Benchmark for 6R-TaS2 (R3m)

Lattice constant c: calculated: r2SCAN+D3(BJ) 35.76 Å; rVV10 35.98 Å; rev-vdW-DF2 35.54 Å; PBE+D3(BJ) 34.84 Å; r2SCAN+rVV10 35.98 Å | measured: 35.85 Å (hR6, hexagonal cell)
Lattice constant a: calculated: r2SCAN+rVV10 3.343 Å; rev-vdW-DF2 3.335 Å; rVV10 3.382 Å; PBE+D3(BJ) 3.315 Å; r2SCAN+D3(BJ) 3.342 Å | measured: 3.335 Å (hR6, hexagonal cell); 3.34 Å (6R)